DFT results

beta-ZrSi [Cmcm] was studied in DFT (LDA), where its density of states within about 0.2 eV of the Fermi energy equals 0.278 states/eV per atom and its ⟨vF⟩ equals 4.802 10⁵ m/s. Within optB86b-vdW, tetragonal Ti₂Mn₂Pt₂AlGe [P4̄m2, #115] is found to have a density of states within about 0.2 eV of the Fermi energy of 0.424 states/eV per atom, a spin polarization around the Fermi energy of 11.35 % and a largest single-site spin moment (m_max) of 0.398 Bohr magnetons. Within mBEEF, trigonal Mn₆CN₂ [P3̄1m, #162] (at 10 GPa) is found to have a density of states within about 0.2 eV of the Fermi energy of 0.503 states/eV per atom, a spin polarization around the Fermi energy of 7.89 % and a largest single-site spin moment (m_max) of 2.454 Bohr magnetons. Within DFT-PBEsol, rhombohedral Ga₅NAs₃P [R3m, #160] is found to have a density of states within about 0.2 eV of the Fermi energy of 0.071 states/eV per atom.